{"formula": "monoclinic HfO2", "case": "Mg_Hf-Ti_Hf complex, defect charge of -2", "xc": "DFT-r2SCAN", "remark": "such values missed their lab check, which had only other elements", "initial-state Hf 4f binding-energy shift from the perfect crystal (one atom 2.7 Å from the defect's centre) [eV]": -0.45}
{"formula": "HfSiO4", "sg": "I41/amd, no. 141", "case": "Si_Hf-Si_Hf complex, defect charge of -2", "xc": "DFT-r2SCAN", "remark": "such values missed their lab check, which had only other elements", "initial-state Hf 4f binding-energy shift from the perfect crystal (one atom 5.2 Å from the defect's centre) [eV]": -1.19}